orthorhombic Nb1 O4 Y1 in Cmmm, No. 65; hybrid DFT (HSE06); calculated direct gap Eg,dir: 3.882 eV; vs observed: Nb1 O4 Y1 (C2/c): band gap = 4.1 eV
HfTaN2 in P-6m2; DFT-PBE; volume per atom: 11.3 Å^3/atom
tetragonal Ag1 La2 Pb1 in P4/mmm, No. 123, at 6 GPa; DFT (r2SCAN) (remark: doubtful: the average over energy may be far from the value at the Fermi level itself, and can even change the other way); DOS within ~0.2 eV of EF: 0.773 states/eV per atom
orthorhombic ordered Si0.5Sn0.5 in Imm2, No. 44; SevenNet-0 (machine-learned potential); volume per atom: 27.5 Å^3/atom
orthorhombic Al1 Bi2 Cu1 Zn1 in Pmmm, No. 47; PBE+D3(BJ); calculated electronic band gap: 0.00 eV
CoPtSi2 in P4/mmm; DFT (r2SCAN) (remark: doubtful: it includes the strain energy of another functional's geometry); formation enthalpy: -0.16 eV atom⁻¹
monoclinic ordered NiSi0.25Ge0.75 in Pm, No. 6; MACE-MPA-0 (machine-learned potential); volume per atom: 13.3 Å^3/atom
S2 Zr1, nanosheet, lattice fixed to that of ZrSe2; DFT (LDA); IP: 6.71 eV
fcc Pd; DFT-PBEsol; elastic constant C44: 78.87 GPa; vs observed: C44 = 70.8 GPa (fcc, single crystal)
hexagonal Mo1 Re1 Te4 in P-6m2, No. 187; DFT-PBE; DOS within ~0.2 eV of EF: 0.668 states/eV per atom
tetragonal Al1 Ca2 Nb1 O6 in P4/mmm, No. 123, lattice fixed to that of Sr2AlNbO6; DFT-PBE; mean distance to the closest neighbouring atom: 2.085 Å; average distance from the Ca site to its 12 nearest neighbors: 2.808 Å
WMo3S8 in P-6m2; HSE06@PBE; calculated direct gap Eg,dir: 2.097 eV